Calculated properties

Compound; Space group; System; Functional; Result; experiment
monoclinic NbFeO4; #13; -; r2SCAN+U; formation energy per atom -2.48 eV atom⁻¹; -
Si11As7; #10; -; r²SCAN; "shear modulus 22 GPa; tensile modulus 49 GPa"; -
Be2PoTe; #122; -; HSE; magnetic moment per atom 0.00 Bohr magnetons per atom; -
Pt2O4S; #166; -; a learned potential, on a structure that the potential relaxed and DFT didn't; "volume after relaxation with a machine-learning interatomic potential instead of DFT 11.64 Å³/atom; formation energy from a machine-learning potential on its own relaxed structure without DFT relaxation -0.761 eV atom⁻¹; ΔE_MLIP vs. competing phases (MLIP-relaxed, not DFT-relaxed) 136 meV atom⁻¹"; -
orthorhombic SnAg3; -; -; r2SCAN+rVV10; formation energy per atom 0.00 eV atom⁻¹; formation enthalpy -16.8 kJ/mol (298 K)
Ta4CN3; #187; (40-41) facet; r²SCAN; surface energy 2.98 J m⁻²; -
Sn4LaBa3O12; #229; -; r²SCAN; "mass density 7.02 g/cm³; decomposition energy (negative if stable) 77 meV atom⁻¹; atomisation energy per atom 5.32 eV atom⁻¹; DOS(EF) 0.06 per eV per atom"; -
LiVO3; R3c; -; r²SCAN; "shear modulus 46 GPa; tensile modulus 120 GPa"; -